r2SCAN shifted to the HSE06 gap predicts that monoclinic F₁₅OSn₆Ta [Cc, No. 9] has an onset of direct absorption at 1 per μm of 4.81 eV, a computed onset above band gap of 0.03 eV, an onset of direct absorption at 10 per μm of 5.19 eV, a direct absorption at 589 nm of 0.00 per μm and an efficiency of an ideal solar cell 0.5 μm thick by direct absorption of 0.0 %.
r2SCAN shifted to the HSE06 gap predicts that monoclinic GdO₈TlW₂ [C2/c, No. 15] has an onset of direct absorption at 1 per μm of 4.53 eV, a computed onset above band gap of 0.19 eV, an onset of direct absorption at 10 per μm of 4.74 eV, a direct absorption at 589 nm of 0.00 per μm and an efficiency of an ideal solar cell 0.5 μm thick by direct absorption of 0.0 %.